the orthorhombic W3TeSe5(313) surface (Cmc2_1) was studied in r2SCAN+rVV10 (remark: may be polar), where its surface energy γ equals 1.1 J m-2.
the trigonal Sc2Zr3HgB8Bi(0001) surface (P3m1) was studied in DFT-r2SCAN, where its surface energy γ equals 0.2 J m-2.